DFT results

When ligand substitution in aqueous medium ([Hf(OH)4(H2O)2] + C5H8O2 ⇄ [Hf(C5H7O2)(OH)3(H2O)] + 2 H2O) (ligand, in any protonation state: acetylacetonate) is calculated with PBE0-D3(BJ)/SMD//B3LYP-D4 with no outer waters (remark: not checked against measurements, and ωB97M-V/SMD's mean absolute error on binding constants is 8.1 log units), the decimal logarithm of the equilibrium constant K at 25 °C is 9.7.

When the aqueous equilibrium [B(OH)4]⁻ + H4SiO4 ⇌ [B(H3SiO4)(OH)3]⁻ + H2O (ligand, in any protonation state: silicate) is calculated with r2SCAN-D4/SMD//B3LYP-D4 with no outer waters (remark: not checked against measurements, and ωB97M-V/SMD's mean absolute error on binding constants is 8.1 log units), the decimal logarithm of the equilibrium constant K at 25 °C is 2.4.

We ran PBE0-D3(BJ)/SMD//B3LYP-D4 with no outer waters on the complexation reaction [TaO(OH)3(H2O)2] + CH4N2O ⇌ [Ta(CH4N2O)(OH)5] + H2O in aqueous medium (ligand, in any protonation state: urea) (remark: not checked against measurements, and ωB97M-V/SMD's mean absolute error on binding constants is 8.1 log units) and found that its decimal logarithm of the equilibrium constant K at 25 °C is 2.3.

We ran r2SCAN-D4/SMD//B3LYP-D4 with no outer waters on ligand substitution in aqueous medium ([Ti(OH)4(H2O)2] + C4H6O5 ⇄ [Ti(C4H3O5)(OH)(H2O)2] + 3 H2O) (ligand, in any protonation state: L-malate) (remark: not checked against measurements, and ωB97M-V/SMD's mean absolute error on binding constants is 8.1 log units) and found that its decimal logarithm of the equilibrium constant K at 25 °C is 11.0.

We ran DLPNO-CCSD(T)/CBS//B3LYP-D4 plus ωB97M-V/SMD solvation with no outer waters on the complexation reaction [WO2(OH)2(H2O)2] + C6H6O ⇌ [WO2(C6H5O)(OH)(H2O)2] + H2O in aqueous medium (ligand, in any protonation state: phenolate) (remark: not checked against measurements, and ωB97M-V/SMD's mean absolute error on binding constants is 8.1 log units) and found that its decimal logarithm of the equilibrium constant K at 25 °C is -1.5.

When the complexation reaction [Zr(OH)4(H2O)2] + C3H4O4 ⇌ [Zr(C3H2O4)(OH)2(H2O)3] + H2O in aqueous medium (ligand, in any protonation state: malonate) is calculated with r2SCAN-D4/SMD//B3LYP-D4 with no outer waters (remark: not checked against measurements, and ωB97M-V/SMD's mean absolute error on binding constants is 8.1 log units), the decimal logarithm of the equilibrium constant K at 25 °C is 9.2.

When the reaction of [TeO(OH)5]⁻ with H3PO4 in water to give [Te(HPO4)(OH)5]⁻ and H2O (ligand, in any protonation state: phosphate) is calculated with r2SCAN-D4/SMD//B3LYP-D4 with no outer waters (remark: not checked against measurements, and ωB97M-V/SMD's mean absolute error on binding constants is 8.1 log units), the decimal logarithm of the equilibrium constant K at 25 °C is 8.6.

We ran r2SCAN-D4/SMD//B3LYP-D4 with 12 explicit outer waters on the ligand exchange [Hf(OH)4(H2O)2] + H2NSO3⁻ + H⁺ → [Hf(H2NSO3)(OH)3(H2O)2] + H2O in water (ligand, in any protonation state: sulfamate) (remark: not checked against measurements, and ωB97M-V/SMD's mean absolute error on binding constants is 1.8 log units) and found that its decimal logarithm of the equilibrium constant K at 25 °C is 2.2.

We ran r2SCAN-D4/SMD//B3LYP-D4 with 12 explicit outer waters on [MoO4]²⁻ + C6H8O7 ⇌ [MoO2(C6H5O7)(OH)]²⁻ + H2O in water (ligand, in any protonation state: citrate) (remark: not checked against measurements, and ωB97M-V/SMD's mean absolute error on binding constants is 1.8 log units) and found that its decimal logarithm of the equilibrium constant K at 25 °C is 4.8.

When the association equilibrium [WO3F(OH)]²⁻ + HF ⇄ [WO2F2(OH)2]²⁻ in aqueous medium is calculated with ωB97M-V/C-PCM//B3LYP-D4 with no outer waters (remark: not checked against measurements, and ωB97M-V/SMD's mean absolute error on binding constants is 8.1 log units), the decimal logarithm of the equilibrium constant K at 25 °C is 11.0.

We ran LC-ωPBE-D3(BJ)/SMD//B3LYP-D4 with no outer waters on the aqueous equilibrium [CrO2(OH)2] + H2O2 ⇌ [CrO2(O2)(H2O)] + H2O (ligand, in any protonation state: peroxide) (remark: not checked against measurements, and ωB97M-V/SMD's mean absolute error on binding constants is 8.1 log units) and found that its decimal logarithm of the equilibrium constant K at 25 °C is 2.5.

When the aqueous equilibrium [TiO(H2O)5]²⁺ + HF ⇌ [TiF(OH)(H2O)4]²⁺ + H2O is calculated with LC-ωPBE-D3(BJ)/SMD//B3LYP-D4 with no outer waters (remark: not checked against measurements, and ωB97M-V/SMD's mean absolute error on binding constants is 8.1 log units), the decimal logarithm of the equilibrium constant K at 25 °C is 3.3.